First-principles data

| Formula | Symmetry | Theory | Debye temperature from elastic constants [K] |
|---|---|---|---|
| tetragonal PtTiO₄ | I4₁md | SG4 | 482.1 |
| rhombohedral CsIBr₂ | R-3m | AM05 | 106.5 |